Calculated properties

ordered Sn$_{1.5}$Ge$_{1.5}$Pb [R3m] by SCAN+rVV10 (remark: doubtful: it includes the strain energy of another functional's geometry) => heat of formation 0.11 eV/atom